First-principles data

Q: What does r²SCAN give for tetragonal TiTa3Nb4 [No. 123]?
A: The small-sphere absorption in water over the 400–700 nm range is 16 μm²/μm³ and the small-sphere absorption in water over the 700–1350 nm range is 4.2 μm²/μm³.